First-principles data

Within PBEsol, the band of the Ge-H stretch of GeH bonded to Ge and two Si (one mode per cell) at the reacting site after the step SnH4(g) → SnH3* + H* (at the two atoms of one dimer (bare Ge and bare Ge)) on H/Si(001)-(2×1) (fully covered apart from the reacting sites) (2.4 nm² cell) (remark: not checked against measurements; the product may have lower forms) is found to have an infrared intensity (per cell, field normal to the surface) of 17 km/mol.
Within r2SCAN+rVV10, the band of the torsion of OH bonded to Si (one mode per cell) at the reacting site before the step O-H* + SiMe3(NMe2) → O-SiMe2(NMe2)* + CH4 on amorphous SiO2 surface with 4.1 OH groups per nm² (1.5 nm² cell) (remark: not checked against measurements; one small patch, and a learned potential made the glass; less sure, as it couples to atoms that were held) is found to have an infrared intensity (per cell, field normal to the surface) of 22 km/mol.